Calculated properties

SCAN+rVV10 predicts that monoclinic Ti8C6SbAs (P2/m) (remark: doubtful: the reference from which the result counts may be unsound) has a ΔH_mix relative to Ti4C3As (R-3m) and Ti4C3Sb (R-3m) of 12.01 meV per atom.